{"compound": "bulk AlSb (F-43m) in which 3.12% of the antimony sites are occupied by oxygen (impurity density 5.4×10²⁰ cm⁻³)", "system": "neutral dopants repeated periodically, r2SCAN-rVV10 lattice constants of the undoped host, site symmetry 3m, SOC neglected", "method": "TASK on r2SCAN geometries", "remark": "not checked against measurements", "theoretical centroid of the lowest majority-spin in-gap impurity band above the VBM [eV]": 0.44, "theoretical minimum energy of the lowest spin-majority impurity band in the band gap, measured from the valence band maximum [eV]": 0.30, "theoretical EIB,top − E_VBM for the lowest majority-spin in-gap impurity band [eV]": 0.48, "occupancy f of the lowest majority-spin impurity band (IB) in the gap [%]": 100, "O-projected weight of the lowest spin-majority gap impurity band [%]": 6, "O neighbor projection of the lowest majority-spin in-gap impurity band [%]": 27}